Crystal & Space group & System & Functional & Result \\
\hline
monoclinic GaAlPSb & Pm & - & DFT-r2SCAN & atomic volume 24.5 Å³/atom \\
trigonal Pb$_{2}$HgSe$_{3}$ (lead mercury selenide) & P$\bar{3}$m1 & - & PET-MAD-S 1.6 (machine-learned potential) & E$_{form}$ -0.49 eV atom⁻¹ \\
orthorhombic Sr$_{2}$RhO$_{2}$S$_{2}$ & Imm2 & - & DFT-PBE & atomic volume 18.7 Å³/atom \\
cubic La$_{2}$MnFeO$_{6}$ (lanthanum manganese iron oxide) & Fm$\bar{3}$m & - & PBE+U & average DOS within approximately ±0.2 eV of the Fermi level 0.327 states/eV per atom; electron spin polarization in an energy window around E$_{F}$ -16.29 %; maximum site-projected spin moment 4.024 μB \\
monoclinic GaAlAsP & Pm & -1.5% [010] uniaxial strain & GLLB-SC & calculated min. direct gap 2.215 eV \\
Hf$_{2}$TiSe$_{6}$ (hafnium titanium selenide) & - & 2D sheet, +2% uniaxial strain along the shortest lattice vector, other dimensions fixed & DFT-PBEsol & average DOS within approximately ±0.2 eV of the Fermi level 0.184 states/eV per atom; strain energy 2.573 meV per atom; uniaxial stress as force per unit width (positive for tension) 1.237 N/m \\
BiSbS$_{3}$ & - & 2D sheet & DFT-PBEsol & length of lattice vector a 3.925 Å; average nearest-neighbor distance ⟨d$_{NN}$⟩ 2.723 Å; thickness between the outermost atoms 6.533 Å; shortest Bi–X distance (X in the first shell) 2.709 Å; longest Bi bond length in the first coordination shell 2.947 Å \\
orthorhombic KBiHf$_{2}$O$_{6}$ (potassium bismuth hafnium oxide) & Pmm2 & pressure: 7.5 GPa & DFT-PBEsol & length of lattice vector a 4.002 Å; lattice constant b 8.134 Å; c lattice constant 4.078 Å; crystallographic density D$_{x}$ 8.770 g/cm³; average nearest-neighbor distance ⟨d$_{NN}$⟩ 2.112 Å \\